With ωB97M-V//ωB97X-D3(BJ), we obtain for the gas-phase dissociation MoCl2(OEt)⁺ → MoCl(OEt) + Cl⁺ (remark: not checked against measurements) a ΔE<sub>diss</sub>(0 K) of 9.27 eV.
Calculations on a Br atom (bonded to Br, and to N of the surface; accepting an H bond from N) of intact adsorbed Br2 on NH<sub>2</sub>- and NH-covered beta-phase Si<sub>3</sub>N<sub>4</sub>(0001) (6.0 and 6.0 per nm², respectively) (coverage 0.67 per nm²) with HSE06 ΔSCF on r2SCAN+rVV10 geometries (remark: not checked against measurements; less sure, as electrons probably drifted into a level that the hole pulls down) yield a Br 3d5/2 binding energy minus that of Br bonded to Br in gaseous Br<sub>2</sub> of -3.45 eV.